fluorinated wurtzite ZnO(0001), with 5.6 bridging F per nm², surface Zn atom (bonded to 3 O, and to O of the adsorbate; 1.2 Å below the adsorbate-free surface's top heavy atom; one of 2 alike) beside reacted acetic acid (split into C2H3O2 (on Zn) and H (on F)), surface concentration Γ = 0.92 nm⁻² by r2SCAN ΔSCF on r2SCAN+rVV10 geometries (remark: its lab check passed, but had no case like this; the slab has an unscreened polarization field; the slab's own field lowers the top's lines by roughly 0.2 eV against the substrate's; its calibration, in a metal, may not carry over; other products may be lower) => Zn 2p3/2 core-level binding energy (CLBE, from the surface's pre-adsorption vacuum level, aligned to one measured peak) 1026.81 eV